| compound | symmetry | system | method | remark | result |
|---|---|---|---|---|---|
| Ca4O3F2 | #12 | - | HSE03 | - | effective mass of electrons 0.53 m₀ |
| TaW3S7Te | P1 | Cl substituting for S (site 3 of 7), 1 in 14 | optB88-vdW | - | N(E) within ~0.4 eV of EF 0.222 states/eV per atom |
| KNaO | #65 | - | hybrid DFT (HSE06) | - | calculated bandgap energy 2.02 eV |
| Ti3Ru4Al(100) slab | #139 | 10.7 Å thick layer | r2SCAN+D3(BJ)-ATM | - | N(E) within ~0.2 eV of EF 0.548 states/eV per atom |
| Ca4Cu2S3O3 | C2 | - | DFT-PBEsol | doubtful: the cell and its end members may not have kept one structure | alloy formation enthalpy from the Immm parent compounds Ca2CuO3 and Ca2CuS3 86.13 meV per atom |
| Ru2IrNiAl4 | #166 | V(Al)^{0} (14-fold site), calculated in a cell of 32 atoms | DFT (r2SCAN) | - | average outward displacement of the defect's nearest neighbors -0.021 Å; largest displacement magnitude among host-lattice atoms 0.041 Å |
| La2NiPtO6 | P21/c | (010) surface, 8.5 Å film | hybrid DFT (HSE06) | - | magnetic moment 0.07 μ_B/atom |
| CaZn2Al2 | I4/mmm | - | DFT (LDA) | - | elastic Debye temperature θD 414.5 K |
| Hf2VN3 | P-3m1 | (10-10) surface, 5.4 Å film | DFT (r2SCAN) | doubtful | N(E) within ~0.2 eV of EF 0.289 states/eV per atom |
| CoPtSe4 | #12 | two-dimensional crystal, 1-layer-thick film | r2SCAN+rVV10 | - | E_vac − EF 5.76 eV |
| NbWTe4 | #164 | V(Nb)^{0}, vs. pure elements, 48 atoms/cell | hybrid DFT (HSE06) | doubtful: it includes the strain energy of another functional's geometry | E_form 2.79 eV |
| Ca6InO8 | #225 | V(O)^{0} (5-fold site), vs. pure elements, 30 atoms/cell | DFT (LDA) | doubtful: it includes the strain energy of another functional's geometry | E_form 1.04 eV |